Calculated properties

Hf0.5Zr0.5O2 (T phase, P42/nmc symmetry), epitaxial constraint: polar phase (001), biaxial strain -3%, orientation of lowest energy for this phase, 1 SQS, Hf16Zr16O64 by r2SCAN+rVV10 (remark: this method missed its lab check) -> energy relative to the polar orthorhombic Pca2_1 film 16.8 meV per formula unit
Hf0.5Zr0.5O2 in the tetragonal P42/nmc phase with 6.25% titanium substitution on the cation sublattice, epitaxial constraint: polar phase (001), biaxial strain -3%, orientation of lowest energy for this phase, 1 SQS, Hf15Zr15Ti2O64 by r2SCAN (remark: the same calculation in r2SCAN+rVV10 missed its lab check; the tetragonal cell has distorted in this method) -> energy relative to the polar orthorhombic Pca2_1 film 4.6 meV per formula unit
polar orthorhombic (Pca21) ZrO2 with Ba on 3.12% of the cation sites and compensating vacancies on 1.56% of the O sites, clamped to the polar phase's (111) plane at -1% biaxial strain, in its own lowest orientation, one quasi-random Zr31BaO63 cell by HSE06 on r2SCAN+rVV10 geometries (remark: not checked against measurements) -> energy relative to the polar orthorhombic Pca2_1 film 0.0 meV per formula unit
antipolar o-HfO2 (Pbca) with Ti substituted at 6.25% of the cation sites, epitaxial constraint: polar phase (001), biaxial strain -2%, orientation of lowest energy for this phase, 1 SQS, Hf30Ti2O64 by LDA (remark: not checked against measurements) -> energy relative to the polar orthorhombic Pca2_1 film -46.3 meV per formula unit
antipolar orthorhombic (Pbca) ZrO2 with Sc on 6.25% of the cation sites and compensating vacancies on 1.56% of the O sites, clamped to the polar phase's (111) plane at 0% biaxial strain, in its own lowest orientation, one quasi-random Zr30Sc2O63 cell by r2SCAN+rVV10 (remark: not checked against measurements) -> energy relative to the polar orthorhombic Pca2_1 film -10.1 meV per formula unit
P21/c monoclinic phase of ZrO2 with Si dopants occupying 6.25% of cation sites, epitaxial constraint: polar phase (001), biaxial strain -3%, orientation of lowest energy for this phase, 1 SQS, Zr30Si2O64 by LDA (remark: not checked against measurements) -> energy relative to the polar orthorhombic Pca2_1 film -37.0 meV per formula unit
P21/c monoclinic phase of Hf0.5Zr0.5O2 with Ce dopants occupying 6.25% of cation sites, epitaxial constraint: polar phase (111), biaxial strain 0%, orientation of lowest energy for this phase, 1 SQS, Hf15Zr15Ce2O64 by r2SCAN (remark: not checked against measurements; the monoclinic phase is strongly distorted) -> energy relative to the polar orthorhombic Pca2_1 film 25.4 meV per formula unit
Y-doped m-Hf0.5Zr0.5O2 (P21/c), 6.25 cat% Y, with 1.56% compensating O vacancies, epitaxial constraint: polar phase (001), biaxial strain +1%, orientation of lowest energy for this phase, 1 SQS, Hf15Zr15Y2O63 by r2SCAN+rVV10 (remark: not checked against measurements) -> energy relative to the polar orthorhombic Pca2_1 film -25.6 meV per formula unit